First-principles data

We ran DFT-HSE06 on a selenium-for-arsenic substitution (SeAs) in CdSnPAs (space group I2_12_12_1) (site fraction 1/8) and found that its substitutional energy is 0.26 eV.
We ran DFT-PBEsol on Sc5NiAg4 (space group P4/mmm) and found that its theoretical VBM–CBM gap is 0.00 eV.
We ran HSE12s on the (10-10) surface of TaAu5 (space group P-62m) (12.8 Å film) and found that its work function Φ is 5.19 eV.
We ran SevenNet-0 (machine-learned potential) on a neutral vacancy on the oxygen sublattice (VO) (next to 2 Ti) in Ba3Ti2PbO9 (space group P-3m1) (30-site supercell, all Δμ = 0 relative to the elemental phases) and found that its ΔE_f is 1.33 eV.